Calculated properties

dititanium trisulfide (space group R-3), cobalt replacing titanium (site 2 of 3), 1 out of 12 by r2SCAN meta-GGA -> density of states within about 0.4 eV of the Fermi level 0.524 states/eV per atom, spin polarisation near the Fermi level -6.52 %, largest spin moment on one atom 1.916 μB